DFT results

Q: What does DFT-PBE give for Ni₃MoGe₂Si₂ (Pm)?
A: The formation energy per atom is -0.24 eV atom⁻¹.

Task: estimate the DFT-PBEsol result for MoLiCsS₄ (F4̄3m).
Answer: formation energy per atom -0.77 eV atom⁻¹

Q: What does PBE+D3(BJ) give for ordered Hg₀.₅Zn₀.₅Se (P3m1) (P3m1 configuration, 38% heteroatomic pairs) (remark: doubtful: it includes the strain energy of another functional's geometry)?
A: The formation energy per atom is -0.36 eV atom⁻¹.

Task: estimate the MACE-MPA-0 (machine-learned potential) result for magnesium metastannate (Pca2₁).
Answer: formation energy per atom -2.17 eV atom⁻¹

Task: estimate the LAK result for Nb₂HfSi₃ (Cmmm) (remark: doubtful: it includes the strain energy of another functional's geometry).
Answer: formation energy per atom -0.27 eV atom⁻¹

Task: estimate the DFT (LDA) result for SiPbN₂F₂ (Cmmm) (remark: doubtful: it includes the strain energy of another functional's geometry).
Answer: formation energy per atom -1.03 eV atom⁻¹

Task: estimate the SevenNet-l3i5 (machine-learned potential) result for Ni₂PtMn (Pmmm) (remark: not the ground state).
Answer: formation energy per atom -0.09 eV atom⁻¹

Q: What does PET-MAD-S 1.6 (machine-learned potential) give for AlIn₂P₃ (P3m1)?
A: The formation energy per atom is -0.47 eV atom⁻¹.

Q: What does DFT (r2SCAN) give for ordered Ir₂Ge₀.₅Si₀.₅ (R3̄m) (remark: doubtful: it includes the strain energy of another functional's geometry)?
A: The formation energy per atom is -0.29 eV atom⁻¹.

Task: estimate the DFT (r2SCAN) result for Al2PAs (R3m).
Answer: formation energy per atom -0.69 eV atom⁻¹

Q: What does DFT-PBE give for molybdenum monocarbide (P6₃/mmc) (remark: doubtful: it includes the strain energy of another functional's geometry)?
A: The formation energy per atom is 0.00 eV atom⁻¹.
When MoC (simple hexagonal, P-6m2) is measured, the formation enthalpy is -8.4 kJ/mol (298 K).

Task: estimate the DFT-PBEsol result for Au₆Tl₄S₅ (P31m).
Answer: formation energy per atom -0.14 eV atom⁻¹